{"formula": "tetragonal Zr3ScSb2", "sg": "No. 107", "xc": "r²SCAN", "shear modulus [GPa]": 41, "Young's modulus [GPa]": 108}